Computed values

We ran ωB97M-V//ωB97X-D3(BJ) on the gas-phase dissociation GaCl2I⁻ → GaCl2 + I⁻ (remark: not checked against measurements) and found that its 0 K dissociation energy is 1.90 eV.
When the unimolecular decomposition of the free TaHF3 cation to H + TaF3⁺ is calculated with ωB97M-V//ωB97X-D3(BJ) (remark: not checked against measurements), the 0 K dissociation energy is 3.17 eV.